Computed values

Crystal	Space group	System	Theory	Result
Y₆Ga₃O₂	#139	-	DFT-PBEsol	volume per atom 21.7 A^3/atom
HfZr2VN4	C2	spins ferromagnetic	DFT-PBEsol	formation energy per atom -1.66 eV/atom
NbSn3S7Se	R3m	-	DFT-r2SCAN	crystallographic density Dx 4.358 g cm⁻³; mean NN distance 2.543 Å; cell parameter a 7.460 Å; cell length c 17.84 Å; mean bond length between the Nb site and its 6 nearest neighbours 2.490 Å
YSc₂P₃	#139	-	PET-OMAD-S (machine-learned potential)	formation energy per atom -1.56 eV/atom
TaNb2Ni2Al7	Cm	+1.5% uniaxial strain along [010]	BEEF-vdW	volume per atom 15.4 A^3/atom
Ca2Sr2SiGe	P-4m2	-	DFT-r2SCAN	Voigt–Reuss–Hill shear modulus 21.56 GPa; E_Hill 53.46 GPa; elastic constant C11 61.54 GPa; elastic constant C12 29.07 GPa; elastic constant C13 12.30 GPa
IrNi5	P-62m	-	DFT-HSE06	total magnetic moment per atom 0.82 μB/atom
SbGaO₂Se	#99	(001) in-plane biaxial strain of -0.75%	DFT-r2SCAN	photon energy at which the absorption coefficient reaches 10 μm⁻¹ 2.424 eV; power reflection coefficient at 589 nm 30.36 %; real refractive index (589 nm) 3.453; extinction coefficient k at 589 nm 0.050; real refractive index (193 nm) 1.824; extinction coefficient k at 193 nm 1.857